DFT results

When NbPt2Al5 (I4/mmm) is calculated with DFT-PBEsol, the ΔE_f is -0.63 eV/atom.

When BiIn2YTe6 (Cm) is calculated with rev-vdW-DF2, the ΔE_f is -0.50 eV/atom.

We ran DFT-r2SCAN on Sr3Ag2Zn2As4 (P-3m1) and found that its ΔE_f is -0.85 eV/atom.

When SrTiIrGa (F-43m) is calculated with DFT-HSE06, the ΔE_f is -0.17 eV/atom.